Computed values

## the aqueous cleavage of the Si-N bond of Si(OSiH3)3-NHSiH3 (a cluster model of silicon oxynitride) by H2PO4⁻, 3 further explicit waters, etchant at 1 mol/L, associative path
r2SCAN-D4/SMD//B3LYP-D4 results
remark: this method missed its lab check
ΔG(separated reactants → product complex) at 25 °C: -12.7 kJ mol⁻¹

## aqueous cleavage of the Si-O bond of Si(OPO(OH)2)(OSiH3)2-OSiH3 (a cluster model of SiO2) by water (helped by H3PO4), 3 additional explicit H₂O, etchant at 1 mol L⁻¹, associative reaction path
r2SCAN-D4/SMD//B3LYP-D4 results
remark: this method missed its lab check
ΔG(separated reactants → product complex) at 25 °C: -1.7 kJ mol⁻¹

## aqueous reaction of H₃PO₄ plus H₃O⁺ with BF₂-OSi(OH)₃ (a cluster representing borosilicate glass) that breaks the B-O bond, associative mechanism, 3 additional explicit waters, preformed etchant complex at 1 mol/L
r2SCAN-D4/SMD//B3LYP-D4 results
remark: this method missed its lab check
ΔG(separated reactants → product complex) at 25 °C: -11.1 kJ mol⁻¹

## cleavage of the Si–O bond in Si(OH)₂F-OH by aqueous H₂F₃⁻, 3 additional explicit H₂O, etchant at 1 mol L⁻¹, associative reaction path
DLPNO-CCSD(T)/CBS//B3LYP-D4 plus ωB97M-V/SMD solvation results
remark: this method missed its lab check
ΔG(separated reactants → product complex) at 25 °C: -21.3 kJ mol⁻¹